{"compound": "Σ43 (761)[-111] symmetric tilt grain boundary in bcc Mo", "method": "PBEsol + Landauer transport", "remark": "the same calculation in r2SCAN missed its lab check", "RA product [fΩ m²]": 0.596, "mean electron reflection probability [%]": 42.0, "specific Landauer conductance (per unit area) [×10¹⁵ S/m²]": 0.7034}
{"compound": "Cl at 6.9 atoms per nm² sandwiched between hcp Ru(10-10) leads", "system": "stacking from bottom to top, close-packed rows parallel", "method": "LAK + Landauer transport", "remark": "the same calculation in r2SCAN missed its lab check on sharp joins of pure metals; an idealized interface", "RA product [fΩ m²]": 1.16, "mean electron reflection probability [%]": 62.2, "specific Landauer conductance (per unit area) [×10¹⁵ S/m²]": 0.5358}
{"compound": "the asymmetric 43.2° grain boundary (5 -8 4)/(-10 -2 1) (Σ35) in fcc Al", "method": "r2SCAN + Landauer transport", "remark": "this method missed its lab check; a lower structure may exist", "RA product [fΩ m²]": 0.366, "R̄ (incident from (5 -8 4) grain) [%]": 33.3, "R̄ (incident from (-10 -2 1) grain) [%]": 35.4, "specific Landauer conductance (per unit area) [×10¹⁵ S/m²]": 0.9380}
{"compound": "Σ31 (651)[-111] symmetric tilt grain boundary in bcc W", "method": "r2SCAN + Landauer transport", "remark": "this method missed its lab check; may not be converged", "RA product [fΩ m²]": 1.11, "mean electron reflection probability [%]": 47.4, "specific Landauer conductance (per unit area) [×10¹⁵ S/m²]": 0.4282}
{"compound": "the Σ3 (771)/(113)[1-10] asymmetric tilt grain boundary in fcc Ir", "method": "PBEsol + Landauer transport", "remark": "the same calculation in r2SCAN missed its lab check", "RA product [fΩ m²]": 0.315, "R̄ (incident from (771) grain) [%]": 38.6, "R̄ (incident from (113) grain) [%]": 39.4, "specific Landauer conductance (per unit area) [×10¹⁵ S/m²]": 1.240}
{"compound": "Σ9 (11 11 -1)/(-1-11) [1-10] asymmetric tilt boundary in an fcc copper bicrystal", "method": "PBEsol + Landauer transport", "remark": "the same calculation in r2SCAN missed its lab check", "RA product [fΩ m²]": 0.233, "R̄ (incident from (11 11 -1) grain) [%]": 23.0, "R̄ (incident from (-1-11) grain) [%]": 19.0, "specific Landauer conductance (per unit area) [×10¹⁵ S/m²]": 0.9033}
{"compound": "the a fault with a vector of about [0.6 -0.7 0.5], which began as the Ir-rich antiphase boundary on (2 1 0) with displacement vector 1/2[1 -1 1] in CsCl-type IrAl", "method": "PBEsol + Landauer transport", "remark": "the same calculation in r2SCAN missed its lab check on pure metals' clean boundaries; it slid to another displacement vector as it relaxed", "RA product [fΩ m²]": 4.31, "mean electron reflection probability [%]": 58.7, "specific Landauer conductance (per unit area) [×10¹⁵ S/m²]": 0.1361}
{"compound": "CsCl-type NiAl(110) / N (12.1 atoms/nm²) / CsCl-type NiAl(110) stack", "system": "stacking from bottom to top, close-packed rows parallel", "method": "LDA + Landauer transport", "remark": "the same calculation in r2SCAN missed its lab check on sharp joins of pure metals; an idealized interface; its magnetic state is unsure; a lower structure may exist", "RA product [fΩ m²]": 3.06, "mean electron reflection probability [%]": 75.9, "specific Landauer conductance (per unit area) [×10¹⁵ S/m²]": 0.2485}
{"compound": "the fcc Rh(111) / 3.6 B atoms per nm² / fcc Rh(111) junction", "system": "listed from the bottom up, close-packed rows parallel, the two leads aligned", "method": "LAK + Landauer transport", "remark": "the same calculation in r2SCAN missed its lab check on sharp joins of pure metals; an idealized interface", "RA product [fΩ m²]": 0.132, "mean electron reflection probability [%]": 22.6, "specific Landauer conductance (per unit area) [×10¹⁵ S/m²]": 1.715}
{"compound": "W-terminated WC-type WC(0001) / fcc Ir(111) junction", "system": "written bottom/top, 12:13 surface unit cells matched, mismatch strain up to 1.5%, each crystal twisted by 16° from the previous one (close-packed rows)", "method": "r2SCAN + Landauer transport", "remark": "this method missed its lab check on sharp joins of pure metals; an idealized interface", "RA product [fΩ m²]": 5.57, "mode-averaged reflection probability of electrons injected from the bottom WC electrode [%]": 48.1, "mean probability of electron backscattering into the upper Ir for incidence from that side [%]": 93.1, "specific Landauer conductance (per unit area) [×10¹⁵ S/m²]": 0.1268}